Simulation summary

Formula & Space group & System & Method & Remark & Result \\
\hline
low quartz (silica) & - & Hf atom occupying a Si lattice site paired with an interstitial F atom, net spin moment: 0 μB for charge +1, 1 μB for charge 0, metastable defect configuration for charge 0 & HISS & it has rearranged away from the named sites; the same atoms are lower as another defect; a lower electronic state was found; one vibration describes it poorly; such values missed their lab check & Huang-Rhys parameter for charge state +1, from the relaxed geometry of charge state 0 110; effective vibrational quantum ħΩ at charge +1 along the generalized coordinate Q between charge states +1 and 0 25 meV; Huang-Rhys parameter for charge state 0, from the relaxed geometry of charge state +1 250; effective vibrational quantum ħΩ at charge 0 along the generalized coordinate Q between charge states +1 and 0 27 meV \\
HZO (HfZrO$_4$) & Pc, No. 7 & Au atom occupying a Hf lattice site, spin state with total moment 1 μB for defect charge -2 and 0 μB for defect charge -3 & HISS & it has rearranged away from the named sites; one vibration describes it poorly; such values missed their lab check & Huang-Rhys parameter for charge state -2, from the relaxed geometry of charge state -3 99; effective vibrational quantum ħΩ at charge -2 along the generalized coordinate Q between charge states -2 and -3 17 meV; Huang-Rhys parameter for charge state -3, from the relaxed geometry of charge state -2 79; effective vibrational quantum ħΩ at charge -3 along the generalized coordinate Q between charge states -2 and -3 16 meV; emission FWHM at 0 K for electron capture in charge state -2 0.39 eV \\
wurtzite gallium nitride & - & Sn atom occupying a Ga lattice site paired with an interstitial H atom, net spin moment: 0 μB for charge +2, 1 μB for charge +1, metastable defect configuration for charge +2 & DD-r²SCAN & one charge is never the lowest (negative U); the pair isn't bound at some charges; one vibration describes it poorly; from an extrapolated curve; such values missed their lab check & Huang-Rhys parameter for charge state +1, from the relaxed geometry of charge state +2 32 \\
zinc-blende gallium phosphide & - & Ga self-interstitial, spin state with total moment 0 μB for defect charge +1 and 1 μB for defect charge 0 & DFT-r2SCAN & one charge is never the lowest (negative U); one vibration describes it poorly; such values missed their lab check & Huang-Rhys parameter for charge state +1, from the relaxed geometry of charge state 0 53; effective vibrational quantum ħΩ at charge +1 along the generalized coordinate Q between charge states +1 and 0 18 meV; effective vibrational quantum ħΩ at charge 0 along the generalized coordinate Q between charge states +1 and 0 11 meV; emission linewidth at 0 K for hole capture by the 0 charge state 0.12 eV \\
beta-Ga2O3 & C2/m & N on O's site next to a vacancy of Ga, on the Ga site with 4 O neighbours at a mean 1.84 Å and the O site with 3 Ga neighbours at a mean 1.87 Å, net spin 1 μB at charge +1 and 2 μB at charge 0, in a metastable form at charge +1 & DFT-r2SCAN & it has rearranged away from the named sites; the same atoms are lower as another defect; one charge is never the lowest (negative U); one vibration describes it poorly; such values missed their lab check & Huang-Rhys parameter for charge state +1, from the relaxed geometry of charge state 0 22; effective vibrational quantum ħΩ at charge +1 along the generalized coordinate Q between charge states +1 and 0 78 meV; effective vibrational quantum ħΩ at charge 0 along the generalized coordinate Q between charge states +1 and 0 46 meV \\
4H-SiC & P63mc & Si on C's site next to interstitial H, on the hexagonal site of C, net spin 0 μB at charge +1 and 1 μB at charge 0, in a metastable form at charge +1 & DFT-r2SCAN & one charge is never the lowest (negative U); one vibration describes it poorly; such values missed their lab check & Huang-Rhys parameter for charge state +1, from the relaxed geometry of charge state 0 11; effective vibrational quantum ħΩ at charge +1 along the generalized coordinate Q between charge states +1 and 0 77 meV; effective vibrational quantum ħΩ at charge 0 along the generalized coordinate Q between charge states +1 and 0 93 meV; emission linewidth at 0 K for hole capture by the 0 charge state 0.45 eV \\
IGZO (InGaZnO$_4$) & P2/m, No. 10 & Sn atom occupying a Ga lattice site paired with an interstitial F atom, ordered cation arrangement, net magnetization 1 μB (q = +1), 0 μB (q = 0) & DFT-HSE06 & one vibration describes it poorly; from an extrapolated curve; such values missed their lab check & Huang-Rhys parameter for charge state +1, from the relaxed geometry of charge state 0 57 \\
wurtzite zinc oxide & P6$_3$mc, No. 186 & Au atom occupying a Zn lattice site, spin state with total moment 0 μB for defect charge +1 and 1 μB for defect charge 0 & DFT-HSE06 & a lower electronic state was found; one vibration describes it poorly; such values missed their lab check & Huang-Rhys parameter for charge state +1, from the relaxed geometry of charge state 0 26; effective vibrational quantum ħΩ at charge +1 along the generalized coordinate Q between charge states +1 and 0 38 meV; Huang-Rhys parameter for charge state 0, from the relaxed geometry of charge state +1 46; effective vibrational quantum ħΩ at charge 0 along the generalized coordinate Q between charge states +1 and 0 41 meV \\
alpha-aluminum oxide & - & Si atom occupying an Al lattice site, spin state with total moment 1 μB for defect charge -2 and 0 μB for defect charge -3 & DFT-r2SCAN & one vibration describes it poorly; one charge would lose its carrier to a band; such values missed their lab check & Huang-Rhys parameter for charge state -2, from the relaxed geometry of charge state -3 57; effective vibrational quantum ħΩ at charge -2 along the generalized coordinate Q between charge states -2 and -3 42 meV; effective vibrational quantum ħΩ at charge -3 along the generalized coordinate Q between charge states -2 and -3 38 meV; emission linewidth at 0 K for hole capture by the -3 charge state 0.61 eV \\
cubic yttria & Ia-3, No. 206 & Ge atom occupying an Y lattice site, Y site type: 6 × O at mean 2.28 Å, spin polarization 1 μB at q = 0 and 0 μB at q = -1 & DFT-HSE06 & one charge is never the lowest (negative U); one vibration describes it poorly; such values missed their lab check & Huang-Rhys parameter for charge state 0, from the relaxed geometry of charge state -1 28; effective vibrational quantum ħΩ at charge 0 along the generalized coordinate Q between charge states 0 and -1 46 meV; Huang-Rhys parameter for charge state -1, from the relaxed geometry of charge state 0 59; effective vibrational quantum ħΩ at charge -1 along the generalized coordinate Q between charge states 0 and -1 24 meV; emission FWHM at 0 K for electron capture in charge state 0 0.47 eV \\
tetragonal SrTiO3 & I4/mcm & vacancy of Ti, net spin 0 μB at charge -2 and 1 μB at charge -3, in a metastable form at charge -2 & DD-r²SCAN & one charge is never the lowest (negative U); one vibration describes it poorly; depends on the cell's size; may include a distortion of the host itself; from an extrapolated curve; such values missed their lab check & Huang-Rhys parameter for charge state -2, from the relaxed geometry of charge state -3 62; Huang-Rhys parameter for charge state -3, from the relaxed geometry of charge state -2 150 \\
hexagonal lanthana & - & Fe atom occupying a La lattice site, spin state with total moment 4 μB for defect charge -1 and 3 μB for defect charge -2 & DFT-r2SCAN & it has rearranged away from the named sites; one vibration describes it poorly; from an extrapolated curve; such values missed their lab check & Huang-Rhys parameter for charge state -2, from the relaxed geometry of charge state -1 54 \\